When the reaction [C4H7O]* + Mo(PhEt)2 → [C4H7O]Mo(PhEt)* + PhEt (Mo(PhEt)2 = bis(ethylbenzene)molybdenum) at a full inhibitor layer of butanal (bound by butanal → C4H7O* + ½ H2; 5.6 per nm²), less one molecule per cell, on bare TiN(100) (1.78 nm² cell) is calculated with optB88-vdW//r2SCAN+rVV10 (remark: not checked against measurements; from a constrained structure, not a true saddle; the true top may be higher), the E_TS relative to the separated reactants is 0.32 eV and the energy barrier with respect to the adsorbed state is 1.47 eV. We ran HSE06-D3(BJ)//r2SCAN+rVV10 on the reaction Hf(NMe2)4 → HfC8H24N4(H)* (in which the surface's O-H bond parts, with what it took from the surface in brackets; Hf(NMe2)4 = tetrakis(dimethylamido)hafnium) at a full inhibitor layer of methoxytrimethylsilane (bound by SiMe3(OMe) + H* → SiC3H9* + CH4O; 2.5 per nm²), less one molecule per cell, on amorphous HfO2 with 6.7 OH per nm² (1.19 nm² cell) (remark: not checked against measurements; from a constrained structure, not a true saddle; one patch of a glass that a learned potential made) and found that its E_TS relative to the separated reactants is -0.84 eV, its energy barrier with respect to the adsorbed state is 0.36 eV and its shift of the transition-state energy by the inhibitor, inhibited less uninhibited surface, each at its best site is 1.64 eV. When the reaction O-H* + Hf(NMe2)4 → O-Hf(NMe2)3* + HNMe2 (Hf(NMe2)4 = tetrakis(dimethylamido)hafnium) at a full inhibitor layer of bis(dimethylamino)dimethylsilane (bound by SiMe2(NMe2)2 + H* → SiC4H12N* + C2H7N; 1.4 per nm²), less one molecule per cell, on Cu2O(100) with 5.6 bridging OH per 100 Å² (model for the native oxide on copper) (in-plane cell area 1.43 nm²) is calculated with r2SCAN+rVV10 (remark: not checked against measurements; an unconfirmed saddle), the E_TS relative to the separated reactants is -1.51 eV and the energy barrier with respect to the adsorbed state is 0.04 eV. When the reaction O-H* + Ru(EtCp)2 → O-Ru(EtCp)* + EtCpH (Ru(EtCp)2 = bis(ethylcyclopentadienyl)ruthenium) at a full inhibitor layer of butylphosphonic acid (bound by BuPO3H2 + OH* → PC4H10O3* + H2O; 3.4 per nm²) on amorphous SiO2 with 4.1 OH/nm² (in-plane cell area 1.45 nm²) is calculated with HSE06-D3(BJ)//r2SCAN+rVV10 (remark: not checked against measurements; from a constrained structure, not a true saddle; one patch of a glass that a learned potential made; the slab has a lower form), the E_TS relative to the separated reactants is 7.24 eV and the energy barrier with respect to the adsorbed state is 8.10 eV. When the reaction MoOF4 → MoOF4* (between the inhibitors) at a full inhibitor layer of butanethiol (bound by BuSH → C4H9S* + ½ H2; 5.9 per nm²), less one molecule per cell, on Mo(110) (clean surface) (in-plane cell area 1.54 nm²) is calculated with r2SCAN+rVV10 (remark: not checked against measurements; the inhibitors move aside, over an unknown barrier; the top may be a constrained point on the way into the layer), the E_TS relative to the separated reactants is -1.38 eV. We ran r2SCAN+rVV10 on the reaction AlMe2(OiPr) → AlMe(OiPr)* + Me* (AlMe2(OiPr) = isopropoxodimethylaluminium) at a full inhibitor layer of bis(dimethylamino)dimethylsilane (bound by SiMe2(NMe2)2 → SiC4H12N* + C2H6N*; 1.3 per nm²) on bare W(110) (1.48 nm² cell) (remark: not checked against measurements; from a constrained structure, not a true saddle; the inhibitors move aside, over an unknown barrier; the top may be a constrained point on the way into the layer) and found that its E_TS relative to the separated reactants is 0.82 eV and its shift of the transition-state energy by the inhibitor, inhibited less uninhibited surface, each at its best site is 3.80 eV. When the reaction MoCl5 → MoCl4* + Cl* at a full inhibitor layer of ethanethiol (bound by EtSH + OH* → C2H5S* + H2O; 4.5 per nm²) on amorphous Al2O3 with 7.2 OH/nm² (in-plane cell area 1.11 nm²) is calculated with optB88-vdW//r2SCAN+rVV10 (remark: not checked against measurements; from a constrained structure, not a true saddle; one patch of a glass that a learned potential made; the slab has a lower form), the E_TS relative to the separated reactants is 0.94 eV, the energy barrier with respect to the adsorbed state is 2.21 eV and the shift of the transition-state energy by the inhibitor, inhibited less uninhibited surface, each at its best site is 2.52 eV. We ran r2SCAN on r2SCAN+rVV10 geometries on the reaction Si-C + NH3 → Si-NH2 + H-C of one molecule with one Si-C bond in amorphous SiBCN (hydrogen content 8 at.%, cell composition Si28B24N54C8H10) (lowest identified by screening such bonds) (remark: barely checked against measurements; the glass is a bond-switching model; this glass's gap and easiest reactions may be those of defects; probably about 0.2 eV too low, to judge by coupled cluster on molecules; the attacked bond doesn't fully break) and found that its TS energy (relative to the isolated molecule and bare glass) is -0.20 eV. When the reaction N-H* + HfCp(NMe2)3 → N-Hf(C5H5)(NMe2)2* + HNMe2 (HfCp(NMe2)3 = (cyclopentadienyl)tris(dimethylamido)hafnium) at a full inhibitor layer of acetic acid (bound by AcOH + NH2* → C2H3O2* + NH3; 4.3 per nm²) on a-Si3N4 with 4.3 NH2/nm² and 4.3 NH/nm² (in-plane cell area 1.16 nm²) is calculated with rev-vdW-DF2//r2SCAN+rVV10 (remark: not checked against measurements; from a constrained structure, not a true saddle; its edge-sharing tetrahedra may be unusually reactive; one patch of a glass that a learned potential made; the slab has a lower form), the E_TS relative to the separated reactants is 1.46 eV, the energy barrier with respect to the adsorbed state is 2.22 eV and the shift of the transition-state energy by the inhibitor, inhibited less uninhibited surface, each at its best site is 1.76 eV. We ran optB88-vdW//r2SCAN+rVV10 on the reaction Ru(tmm)(CO)3 → Ru(tmm)(CO)2* + CO* (Ru(tmm)(CO)3 = tricarbonyl(trimethylenemethane)ruthenium) at a full inhibitor layer of benzenethiol (bound by PhSH → C6H5* + S* + ½ H2; 1.9 per nm²), less one molecule per cell, on Ru(0001) (clean surface) (in-plane cell area 1.57 nm²) (remark: not checked against measurements; from a constrained structure, not a true saddle) and found that its E_TS relative to the separated reactants is -2.94 eV, its energy barrier with respect to the adsorbed state is 0.16 eV and its shift of the transition-state energy by the inhibitor, inhibited less uninhibited surface, each at its best site is 0.21 eV. When the reaction [C6H6N]* + Hf(OiPr)4 → OiPr* + [C6H6N]Hf(OiPr)3 (Hf(OiPr)4 = tetraisopropoxohafnium) at a full inhibitor layer of aniline (bound by aniline → C6H6N* + ½ H2; 5.4 per nm²) on Cu(111) (clean surface) (in-plane cell area 1.48 nm²) is calculated with r2SCAN+rVV10 (remark: not checked against measurements; a surface atom is drawn up, over an unknown barrier; an inhibitor lifts off the surface, over an unknown barrier; an unconfirmed saddle), the E_TS relative to the separated reactants is 1.49 eV and the energy barrier with respect to the adsorbed state is 2.30 eV. When the reaction Ti-O + H2O → Ti-OH + H-O of one molecule with one Ti-O bond in non-crystalline SrTiO3 (one typical scissile bond of 1.83 Å, first coordination shell of the attacked Ti: 5 O, of the leaving O: 2 Ti, 2 Sr at 90°, 94° and 129° from the bond) is calculated with r2SCAN+rVV10 (remark: barely checked against measurements; a learned potential made the glass; other bonds change too; probably about 0.2 eV too low, to judge by coupled cluster on molecules; the search is unsure in glasses with a metal; the attacked bond doesn't fully break), the TS energy (relative to the isolated molecule and bare glass) is 0.73 eV.